DFT results

We ran transition-state theory on r²SCAN+rVV10 on the reaction N-H* + BuCHCH2 → N-(BuCHCH2·H)* (BuCHCH2 = 1-hexene) on amorphous Si3N4 surface with 4.3 NH2 nm⁻² and 4.3 NH nm⁻² (cell footprint 1.16 nm², gas pressure set to 10 Pa) (remark: this method missed its lab check on sticking probabilities; its edge-sharing tetrahedra may be unusually reactive; one patch of a glass that a learned potential made; the slab has a lower form) and found that its log10 of the net rate per site in s⁻¹, ignoring competing reactions (150 °C) is -18.5, its log10 of the net rate per site in s⁻¹, ignoring competing reactions (250 °C) is -15.4, its log10 of the net rate per site in s⁻¹, ignoring competing reactions (350 °C) is -13.3 and its log10 of the net rate per site in s⁻¹, ignoring competing reactions (450 °C) is -11.7.

We ran DFT (PBEsol) on wurtzite-structure GaN containing 4.17 at.% strontium and 4.17 at.% zirconium relative to total cations (zero stress, one Ga44Sr2Zr2N48 special quasirandom structure (SQS)) (remark: the same calculation in HSE06 missed its lab check) and found that its calculated band gap (counting any defect levels) is 1.52 eV.

When gaseous RhCp(CO)2 is calculated with ωB97X-D3(BJ), the dipole moment is 2.34 D.

When Hf on Si's site next to a vacancy of Si in alpha-quartz SiO2 (space group P3221) (charge 0, atom: O with 1 Si at 1.60 Å and 1 Hf at 2.05 Å, 1.7 Å from the defect) is calculated with PBEsol ΔSCF on r²SCAN geometries (remark: such values missed their lab check), the core-level O 1s binding-energy shift (relative to the perfect crystal) is -1.79 eV.

When the reaction Ru(EtCp)* + H2 → RuH* + EtCpH on amorphous Ta2O5 surface with 4.7 OH groups per nm² after bis(ethylcyclopentadienyl)ruthenium reacts with O-H* to form O-Ru(EtCp)* and release ethylcyclopentadiene (lateral cell area: 1.27 nm²) is calculated with r²SCAN+rVV10 (remark: one patch of a glass that a learned potential made; the saddle covers only part of the step; the slab has a lower form), the H-C distance at the transition state (a bond that the reaction forms) is 1.11 Å, the Ru-H distance at the transition state (a bond that the reaction forms) is 1.58 Å, the H-H distance at the transition state (a bond that the reaction breaks) is 2.66 Å and the lower bound on the transition state's imaginary frequency is 103 cm-1.

When an H atom (neighbours Ga at 1.65 Å (which has 5 O), Ga at 1.81 Å (3 O); nearest O at 2.45 and 2.54 Å) at an O vacancy holding one H (charge 0; as H on metal; the missing O was bonded to 3 Ga; nearest metals Ga at 1.7 Å, Ga at 1.8 Å, Ga at 1.9 Å, Ga at 3.3 Å and Ga at 3.3 Å) in amorphous Ga2O3 is calculated with LAK on r²SCAN geometries (remark: a learned potential made the glass; this form is never the stable one in HSE06), the net s spin on the atom (in its PAW sphere) is 0.023 electrons.

When rhenium at a substitutional site (Re_Al) in fcc Al is calculated with DFT (PBEsol) (remark: this method missed its lab check), the change in formation energy at a hydrostatic volume change of -1.5% is -66 meV, the change in formation energy at a hydrostatic volume change of +1.5% is 69 meV, the change in formation energy at -2% biaxial strain in the (111) plane is -101 meV, the change in formation energy at +2% biaxial strain in the (111) plane is 100 meV, the change in formation energy at -1% strain under uniaxial stress along [100] is -10 meV and the change in formation energy at +1% strain under uniaxial stress along [100] is 19 meV.

We ran rev-vdW-DF2 on the HCOOH adsorption complex on clean Mo(110) (0.89 intact molecules per nm²) (remark: the same calculation in r2SCAN+rVV10 missed its lab check) and found that its adsorption energy (negative if bound) is -1.69 eV.